amorphous InGaZnO₄ (a-InGaZnO₄), In atom (bonded to 5 O and 1 H; to 5 O without the defect; 1.96 Å from the defect) at an O vacancy holding two H (charge 0; as one H on metal and a hydroxyl; the missing O was bonded to 3 In; nearest metals In at 2.0 Å, In at 2.2 Å, In at 2.3 Å, Zn at 3.0 Å and In at 3.2 Å) by LAK on r2SCAN geometries (remark: such values missed their lab check, which had only other elements; a learned potential made the glass; includes a lasting rearrangement of the glass) => quadrupole coupling C_Q of ¹¹⁵In 189 MHz
m-zirconium(IV) oxide, Zn-for-Zr substitution, net spin moment: 1 μB for charge -1, 0 μB for charge -2 by HISS (remark: one charge is never the lowest (negative U)) => mass-weighted displacement ΔQ between the charge states (-1/-2) 3.48 amu^½ Å, largest displacement of an atom between the charge states (-1/-2) 0.26 Å
OH-terminated MgO(111) with a bridging OH density of 13.1 nm⁻², O atom (in C5H5MgO3; bonded to 2 O) of the adsorbed product of the step O-Mg(C5H5)* + O3 → O-Mg(C5H5O3)* (earlier: MgCp2 binds at O-H and loses Cp as CpH), coverage 1.09 × 10¹⁴ cm⁻² by PBEsol ΔSCF on r2SCAN+rVV10 geometries (remark: not checked against measurements; the product may have lower forms; less sure, as electrons probably drifted into a level that the hole pulls down) => core-level O 1s binding-energy shift (relative to O bonded to 2 O in gaseous O3) -10.24 eV
the aqueous oxidation of the Si-Si bond of SiH3-SiH3 (a cluster model of silicon) by H2O2 with HCl, 3 further explicit waters, etchant at 1 mol/L, its parts already together, multistep oxidation by PBE0-D3(BJ)/SMD//B3LYP-D4 (remark: this method missed its lab check; the vibrations don't confirm a saddle) => Gibbs energy barrier at 25 °C (largest rise from the reactants or any minimum reached first) 136.5 kJ/mol, log10 of the Eyring rate per bond in s⁻¹ (25 °C, 1 mol/L of preassociated etchant) -11.1
Si–C bond oxidation by H₂SO₅ in aqueous solution for the Si(OSiH₃)(OH)₂-CH₃ cluster model of low-k organosilicate glass, 1 mol dm⁻³ preassociated etchant, 3 further water molecules treated explicitly, oxidation in more than one elementary step by LC-ωPBE-D3(BJ)/SMD//B3LYP-D4 (remark: this method missed its lab check) => Gibbs energy of the reactant complex relative to the separated reactants (25 °C) 9.9 kJ/mol, Gibbs energy of the first transition state relative to the separated reactants (Si-O forms and H transfer, 25 °C) 73.8 kJ/mol, Gibbs energy of the intermediate relative to the separated reactants (adduct, 25 °C) 73.8 kJ/mol, Gibbs energy of the second transition state relative to the separated reactants (C-O forms, Si-C breaks, O-O breaks and 2 H transfers, 25 °C) 174.2 kJ/mol, Gibbs energy of the product complex relative to the separated reactants (25 °C) -336.3 kJ/mol
low-cristobalite SiO₂ (101) facet terminated by single silanols at 4.9/nm², O atom (in C4H10AlO3; bonded to O and Al; accepting an H bond from O) of the adsorbed product of the step O-AlEt2* + O3 → O-AlEt(OOOEt)* (earlier: AlEt3 monomer binds at O-H and loses Et as C2H6), coverage 0.61 × 10¹⁴ cm⁻² by r2SCAN on r2SCAN+rVV10 geometries (remark: the product may have lower forms) => Bader charge of O (ground state) -0.80 e, Bader charge of O (with the core hole, counting its charge) -0.46 e, adsorbate's gain of Bader electrons with the core hole (which overstates the charge transfer) 0.13
the gas-phase protolysis Ti(CH3CH(CH3)O)4 + N2H4 → Ti(CH3CH(CH3)O)3(NH2NH) + CH3CH(CH3)OH by r2SCAN-D4//ωB97X-D3(BJ) (remark: the same calculation in ωB97M-V missed its lab check on activation energies; the saddle lies below the separated products) => activation enthalpy at 298 K (from separated reactants, singlet path) 18.4 kJ/mol
amorphous indium gallium oxide with an atomic In:Ga ratio of 1:2, Ga atom (bonded to 4 O; 2.81 Å from the defect) at an O vacancy (charge +2; the missing O was bonded to 2 In and 1 Ga; nearest metals In at 2.2 Å, In at 2.3 Å, Ga at 2.8 Å, Ga at 3.3 Å and Ga at 3.5 Å) by r2SCAN meta-GGA (remark: not checked against measurements; a learned potential made the glass; includes a lasting rearrangement of the glass; without the cell's charged background, about 0.2 eV higher per unit of positive charge; with the core hole its sign may differ) => initial-state Ga 1s binding-energy shift (relative to its element's mean in the defect-free film) -0.09 eV, initial-state Ga 1s binding-energy shift (relative to the same atom without the defect) 0.28 eV
cubic ordered Ga₀.₇₅Al₀.₂₅P in No. 215, Cu-for-Al substitution, ordered phase of the alloy by r2SCAN meta-GGA => Bader charge of the Cu atom (defect charge +1) 0.39 e, Bader charge of the Cu atom (defect charge -2) 0.26 e
amorphous 4:1:1 indium-gallium-zinc oxide, H that isn't a hydroxyl's at an O vacancy holding one H (charge 0; with one electron trapped on metals) by r2SCAN meta-GGA (remark: not checked against measurements; a learned potential made the glass; such forms are almost never the stable ones; most sites may ionize in a larger cell; some sites aren't minima in HSE06; some sites ionize in HSE06; some sites have a separate and much higher structure than the next lower charge's) => isotropic ¹H hyperfine coupling (mean over 10 sites) 40 MHz, isotropic ¹H hyperfine coupling (lowest of 10 sites) 9.0 MHz, isotropic ¹H hyperfine coupling (highest of 10 sites) 102 MHz, scatter (1σ) of the isotropic ¹H hyperfine coupling (over 10 sites) 34 MHz
fluorinated (1̄11) surface of monoclinic HfO₂ with 18.3 F atoms per nm², C atom (bonded to H, N and 2 C; one of 2 alike) of intact adsorbed SiH3(NiPr2), coverage 0.76 × 10¹⁴ cm⁻² by r2SCAN ΔSCF on r2SCAN+rVV10 geometries (remark: its lab check passed, but had no case like this; the surface is metastable, as it has a lower form; a bond of the surface opens) => core-level C 1s binding energy (from the vacuum level of the adsorbate-free surface, calibrated to one measured line) 291.37 eV
amorphous In-Ga-Zn oxide (In:Ga:Zn = 3:1:1), Zn atom (bonded to 3 O; 3.54 Å from the defect) at an O vacancy (charge 0; the missing O was bonded to 2 In and 2 Zn; nearest metals Zn at 1.5 Å, In at 1.9 Å, In at 2.3 Å, Zn at 2.3 Å and Zn at 3.5 Å) by HSE06 on r2SCAN geometries (remark: such values missed their lab check; a learned potential made the glass; it may ionize in a larger cell) => quadrupole coupling C_Q of ⁶⁷Zn 48.8 MHz
the reaction HCOOH* → COOH* + H* on Mo(110) precovered with 7.1 CO per nm², 1.12 nm² cell by r2SCAN+rVV10//rev-vdW-DF2 (remark: the same calculation in rev-vdW-DF2 missed its lab check on clean surfaces' barriers; the barrier may be too high, as the path starts above the reactants' lowest state; any barrier to entering the layer is left out) => energy of the transition state relative to the gas-phase reactant -1.16 eV
amorphous gallium zinc oxide with an atomic Ga:Zn ratio of 2:1, 9 non-hydroxyl O atoms (those within 4 Å of the defect) at interstitial H (charge -1; as a hydroxyl; nearest metals Ga at 2.5 Å, Zn at 2.6 Å, Ga at 2.7 Å, Zn at 2.7 Å and Zn at 2.9 Å) by r2SCAN meta-GGA (remark: not checked against measurements; a learned potential made the glass; metals trap two of the electrons; includes a lasting rearrangement of the glass; without the cell's charged background, about 0.2 eV higher per unit of positive charge) => mean initial-state O 1s binding-energy shift (relative to the same atoms without the defect) -0.23 eV
amorphous Ga₂O₃ (a-Ga₂O₃), Ga atom (bonded to 4 O; 3.12 Å from the defect) at an O vacancy (charge 0; the missing O was bonded to 3 Ga; nearest metals Ga at 1.4 Å, Ga at 1.6 Å, Ga at 2.3 Å, Ga at 3.1 Å and Ga at 3.6 Å) by LAK on r2SCAN geometries (remark: such values missed their lab check; a learned potential made the glass) => quadrupole coupling C_Q of ⁷¹Ga -14.2 MHz
S vacancy near the interface of amorphous Al₂O₃ on monolayer MoS₂, 1.5 Å inside the 1L-MoS₂ from interface 1, site with 3 bonds to Mo by HSE06+D3(BJ) (remark: one site in one model) => net spin moment (charge state -2) 2 μB, shortest distance across the vacancy, Mo-Mo (charge state -2) 3.14 Å, largest Hirshfeld spin of one atom, on Mo (charge state -2) 0.68 μB